Simulation summary

compound & symmetry & case & theory & result \\
\hline
ordered RuGe$_{0.5}$Si$_{0.5}$ & P2$_1$ & +1.6% strain along [001], no Poisson relaxation & PBEsol & average nearest-neighbor distance 2.417 angstrom; minimum distance from Ru to its nearest neighbors 2.401 angstrom; longest center-to-vertex distance in the Ru coordination polyhedron 2.962 angstrom \\
CsO & Immm & uniaxially strained by +3% along [001] & PBEsol & calculated minimum direct band gap 1.792 eV \\
K4MnPtF12 & R-3m & - & HSE06 & calculated E$_{gap}$ 4.17 eV \\
In5P4As & R3m & - & GFN1-xTB (tight binding) & volume per atom 26.9 Å^3/atom \\
InBPSb & R3m & - & PBEsol & bulk modulus B$_0$ 77 GPa \\
ordered MgZr$_{0.5}$Ti$_{0.5}$O$_3$ & P4/mmm & - & PBEsol & electron band mass 0.27 m₀ \\
LuTiAl$_2$O$_6$ & P4/mmm & pressure: 6 GPa & PBEsol & unit cell dimension a 3.609 angstrom; lattice parameter c 7.187 angstrom; ρ$_{calc}$ 6.614 g/cc; average nearest-neighbor distance 1.943 angstrom; ⟨d$_{NN}$⟩ (Ti site, 12-fold coordination) 2.535 angstrom \\
HfNi$_4$Sn & F-43m & ε$_{biax}$ = +1% in the (001) plane & r²SCAN & volume per atom 13.4 Å^3/atom \\